Simulation summary

Within GGA-PBEsol, AgHg2GaSe4 (I-42m) is found to have a bulk elastic modulus of 56 GPa.
Within GGA-PBEsol, Re3Si4 (I4/mmm) is found to have a bulk elastic modulus of 270 GPa.
Within PET-OMAD-S (machine-learned potential), PbSi7 (Cmm2) is found to have a bulk elastic modulus of 70 GPa.
TaNb3Mo4 (Pmm2) was studied in PET-OMAD-S (machine-learned potential), where its bulk elastic modulus equals 211 GPa.
Within SevenNet-0 (machine-learned potential), Y5Zn (P4/mmm) is found to have a bulk elastic modulus of 46 GPa.
ZrFe4Co (R3m) was studied in MACE-MPA-0 (machine-learned potential), where its bulk elastic modulus equals 164 GPa.
CsKPtH2 (R3m) was studied in GGA-PBEsol, where its bulk elastic modulus equals 15 GPa.
Sc2AuIn (P4/mmm) was studied in BLYP, where its bulk elastic modulus equals 72 GPa.
Within PET-OMat-S (machine-learned potential), PtPdTl (C2/m) is found to have a bulk elastic modulus of 131 GPa.
LaHfIr2 (P4/mmm) was studied in SG4, where its bulk elastic modulus equals 156 GPa.
YBiOS2 (Ima2) was studied in GGA-PBEsol, where its bulk elastic modulus equals 78 GPa.
TiMoSi (Fmmm) was studied in PET-OMAD-S (machine-learned potential), where its bulk elastic modulus equals 178 GPa.